- VCo4Ga3 [I4/mmm, No. 139], (100)-oriented surface, 10.0 Å thick film: PBEsol surface formation energy 1.87 J/m2
- BaCdOPo [P63mc], (11-20) surface, 4.5 Å film: r2SCAN surface formation energy 0.31 J/m2
- Ge2SnTe4 [C2/m, No. 12], (110)-oriented surface, 11.6 Å thick film: MS1 (remark: doubtful: it includes the strain energy of another functional's geometry) surface formation energy 0.19 J/m2
- AgCu4Al3 [P3m1], (11-20) surface, 4.1 Å film: r2SCAN surface formation energy 1.29 J/m2
- VNb2TaO8 [Imm2, No. 44], (010)-oriented surface, 10.2 Å thick film: MACE-MPA-0 (machine-learned potential) (remark: not the ground state) surface formation energy 0.50 J/m2
- BaZn2Bi2 [I4/mmm, No. 139], (100)-oriented surface, 5.0 Å thick film: BLYP surface formation energy 0.34 J/m2
- YB2C2 [I4/mcm, No. 140], (101)-oriented surface, 12.7 Å thick film: r2SCAN surface formation energy 1.73 J/m2
- Ag2CuSbTe4 [I-42m, No. 121], (100)-oriented surface, 15.5 Å thick film: optPBE-vdW (remark: doubtful: it includes the strain energy of another functional's geometry) surface formation energy 0.42 J/m2
- Ag2Cu3 [R-3m, No. 166], (10-11)-oriented surface, 9.4 Å thick film: PBEsol surface formation energy 1.26 J/m2
- Cd4HgS4Se [Cm, No. 8], (010)-oriented surface, 4.2 Å thick film: HSE06 surface formation energy 0.27 J/m2
- Pd5Au2Zn2 [C2/m, No. 12], (100)-oriented surface, 11.2 Å thick film: PBEsol surface formation energy 1.64 J/m2
- Y2Fe3Al [P63/mmc, No. 194], (10-10)-oriented surface, 8.9 Å thick film: PBEsol surface formation energy 1.56 J/m2
- La2Cu2Ga [Immm, No. 71], (100)-oriented surface, 8.6 Å thick film: MACE-MPA-0 (machine-learned potential) surface formation energy 0.91 J/m2
- WTiO4 [P21212, No. 18], (010)-oriented surface, 9.9 Å thick film: HSE06 (remark: doubtful: it includes the strain energy of another functional's geometry) surface formation energy 0.31 J/m2
- CdGaSbTe [R3m, No. 160], (11-20)-oriented surface, 4.4 Å thick film: HSE06 surface formation energy 0.28 J/m2
- Mg3WRh4 [I4/mmm], (100) surface, 10.9 Å film: HSE06 (remark: doubtful: it includes the strain energy of another functional's geometry) surface formation energy 1.96 J/m2